DFT-r2SCAN gives crystalline Cr3Nb on amorphous ZrO2 with 4.5 O/nm² between them (remark: a learned potential made the glass) a vacuum work function of the separated metal slab of 4.837 eV and a rigid work of separation of 3.123 J m⁻².
r2SCAN+rVV10 with HSE06 band edges predicts that ZnSnAs<sub>2</sub> (100)/BeTe (100), lattice match 2 (remark: not checked against measurements) has a valence-band offset (ZnSnAs<sub>2</sub> minus BeTe) of 0.75 eV and a conduction-band offset (ZnSnAs<sub>2</sub> minus BeTe) of -0.99 eV.
r2SCAN with HSE06 band edges predicts that crystalline Mo3ZrC4 on amorphous Al2O3 with 4.5 O/nm² between them (remark: a learned potential made the glass; doubtful) has a Schottky barrier Φ<sub>p</sub> of 3.863 eV.
DFT-r2SCAN gives a-HfO<sub>2</sub> with a SbSr overlayer (remark: a learned potential made the glass; this method failed a lab check: effective work function on HfO₂) a Φ<sub>m</sub>,eff of 3.493 eV.
r2SCAN+rVV10 gives P-3m1 BaMg2Sb2(10-11) on C2/m As2Te3(001) an interfacial work of separation of 0.50 J m⁻², a minimum interfacial distance of 2.90 angstrom and an interface dipole (ID) of -0.59 eV.
DFT-r2SCAN predicts that 4H-SiC (000-1) with a ScCo overlayer has an interface energy per unit area of 2.14 J m⁻².
r2SCAN+rVV10 gives TiAl<sub>3</sub> (112) on top of LiNbO<sub>3</sub> (11-20) (remark: this method failed a lab check: work of separation) an interfacial work of separation of 1.68 J m⁻².
a dielectric-dependent hybrid + SOC gives the interface of Y<sub>0.5</sub>La<sub>0.5</sub>InO<sub>3</sub> with SrZrO<sub>3</sub>, coherently strained to (001)-oriented SrZrO<sub>3</sub> a valence-band offset (Y0.5La0.5InO3 minus SrZrO3) of 0.639 eV, a calculated bandgap of Y0.5La0.5InO3 of 4.697 eV and a calculated bandgap of SrZrO<sub>3</sub> of 5.925 eV.